Simulation summary

With r²SCAN, we obtain for Ti6Cr6SnGe5 (P21/m, monoclinic) a density of 6.33 g/cm³, an energy above competing phases of 75 meV/atom, a cohesive energy of 4.35 eV/atom and a states at Fermi level of 0.51 per eV per atom.
With r²SCAN, we obtain for Cu4Ti3O8 (P2/m, monoclinic) a volume of 12 Å³ per atom.